Ni2SbTe (P-6m2, hexagonal) / the Boltzmann equation for a metal (r²SCAN, scaled by Ziman's formula, with PBEsol's spin-orbit correction) / phonon contribution to the resistivity at 77 K from Ziman's formula with the r2SCAN functional and any spin-orbit coupling (SOC) correction: 2.76 μΩ·cm
Ir4Ca3Ge4 (I-43m, cubic) / the Boltzmann equation for a metal (r²SCAN, scaled by Ziman's formula, with PBEsol's spin-orbit correction) / phonon contribution to the resistivity at 77 K from Ziman's formula with the r2SCAN functional and any spin-orbit coupling (SOC) correction: 35.18 μΩ·cm
PtPd5Ca4P6 (Immm, orthorhombic) / the Boltzmann equation for a metal (r²SCAN, scaled by Ziman's formula, with PBEsol's spin-orbit correction) / phonon contribution to the resistivity at 77 K from Ziman's formula with the r2SCAN functional and any spin-orbit coupling (SOC) correction: 10.02 μΩ·cm
C40 TaSi2 (P6_422, hexagonal) / the Boltzmann equation for a metal (r²SCAN, scaled by Ziman's formula, with PBEsol's spin-orbit correction) / phonon contribution to the resistivity at 77 K from Ziman's formula with the r2SCAN functional and any spin-orbit coupling (SOC) correction: 3.42 μΩ·cm
Li2Tl (Cmcm) / the Boltzmann equation for a metal (r²SCAN, scaled by Ziman's formula, with PBEsol's spin-orbit correction) / phonon contribution to the resistivity at 77 K from Ziman's formula with the r2SCAN functional and any spin-orbit coupling (SOC) correction: 4.49 μΩ·cm
ordered Hf0.25Zr0.75N (P-3m1, trigonal), spin-orbit: if heavy / the Boltzmann equation for a metal (r²SCAN, scaled by Ziman's formula, with PBEsol's spin-orbit correction) / phonon contribution to the resistivity at 77 K from Ziman's formula with the r2SCAN functional and any spin-orbit coupling (SOC) correction: 2.41 μΩ·cm
Hf4CN3 (R-3m, rhombohedral) / the Boltzmann equation for a metal (r²SCAN, scaled by Ziman's formula, with PBEsol's spin-orbit correction) / phonon contribution to the resistivity at 77 K from Ziman's formula with the r2SCAN functional and any spin-orbit coupling (SOC) correction: 2.10 μΩ·cm
NbHf2Te2 (I4/mmm, tetragonal) / the Boltzmann equation for a metal (r²SCAN, scaled by Ziman's formula, with PBEsol's spin-orbit correction) / phonon contribution to the resistivity at 77 K from Ziman's formula with the r2SCAN functional and any spin-orbit coupling (SOC) correction: 7.27 μΩ·cm